Computed values

When trigonal Cd1 Ge1 O6 Te1 [P3̄1m] (-1% (0001) biaxial strain) is calculated with HSE06+D3(BJ), the N(E) within ~0.4 eV of EF is 0.441 states/eV per atom.

When trigonal Ni1 P1 V6 [P3̄] is calculated with r2SCAN+rVV10, the N(E) within ~0.4 eV of EF is 1.018 states/eV per atom.